{"compound": "MoNbInO₇", "space_group": "P2₁/m", "method": "DFT (r2SCAN)", "ion-clamped dielectric constant (r²SCAN)": 4.92}